formula  space group  theory  ⟨V<sub>Bader</sub>⟩(Sn) [Å3]  ⟨V<sub>Bader</sub>⟩(S) [Å3]
Sn2S3  P21/m  r2SCAN+rVV10  19.2  27.2